Computed values

Q: What does HSE06 give for a defect pair of an interstitial H atom and an interstitial H atom (Hᵢ–Hᵢ) in 4H-silicon carbide [P6₃mc] (in its lowest form at each charge) (remark: the pair may not be bound; not checked against measurements)?
A: The lowest eigenvalue of the elastic dipole tensor in charge state -2, with the Fermi level at the VBM (positive for lattice expansion) is 3.6 eV, the P_2 (principal elastic dipole components ordered P_1 ≤ P_2 ≤ P_3, positive = expansive), q = -2, E_F = E_VBM is 4.6 eV and the largest principal elastic dipole component, q = -2, Fermi level referenced to and set at the VBM (positive sign for lattice dilation) is 15.8 eV.

Task: estimate the DD-r2SCAN result for a Pb-on-Zr substitution (PbZr) in monoclinic zirconia (in its lowest form at each charge) (remark: not checked against measurements).
Answer: lowest eigenvalue of the elastic dipole tensor in charge state -2, with the Fermi level at the VBM (positive for lattice expansion) 13.5 eV, P_2 (principal elastic dipole components ordered P_1 ≤ P_2 ≤ P_3, positive = expansive), q = -2, E_F = E_VBM 21.0 eV and largest principal elastic dipole component, q = -2, Fermi level referenced to and set at the VBM (positive sign for lattice dilation) 28.3 eV

Task: estimate the RPBE result for the Zr–vacancy pair (ZrAl–VAl) in Al (aluminum) (in the lowest form on its migration path) (remark: the same calculation in PBEsol missed its lab check).
Answer: P_min, lowest principal value of the elastic dipole tensor P_ij (P > 0 for expansion) 0.6 eV, intermediate eigenvalue of the elastic dipole tensor (positive for lattice expansion) 1.3 eV and largest principal value of the elastic dipole tensor (positive for lattice expansion) 1.3 eV

Task: estimate the DD-r2SCAN result for a Rh-on-Hf substitution (RhHf) in m-hafnium oxide (in its lowest form at each charge) (remark: the spin is unsure; the supercell may bias an open shell's anisotropy; not checked against measurements).
Answer: lowest eigenvalue of the elastic dipole tensor in charge state +1, with the Fermi level at the VBM (positive for lattice expansion) -13.7 eV, P_2 (principal elastic dipole components ordered P_1 ≤ P_2 ≤ P_3, positive = expansive), q = +1, E_F = E_VBM -3.1 eV and largest principal elastic dipole component, q = +1, Fermi level referenced to and set at the VBM (positive sign for lattice dilation) 5.8 eV